Simulation summary

Rh on Mo's site in amorphous MoN, mean over sites by PBEsol on r2SCAN geometries (remark: not checked against measurements; a learned potential made the glass; sites were chosen for an easy hop of the host's atom) -> hopping barrier to a neighbouring vacant Mo site 0.86 eV
Ti at an Mo site in a-MoN, averaged over the different sites by r²SCAN (remark: not checked against measurements; a learned potential made the glass; sites were chosen for an easy hop of the host's atom) -> hopping barrier to a neighbouring vacant Mo site 1.02 eV
Ir at an Mo site in a-MoN, averaged over the different sites by r²SCAN (remark: not checked against measurements; a learned potential made the glass; some hops don't start from their lowest state; some hops end in hardly any well; sites were chosen for an easy hop of the host's atom) -> hopping barrier to a neighbouring vacant Mo site 1.09 eV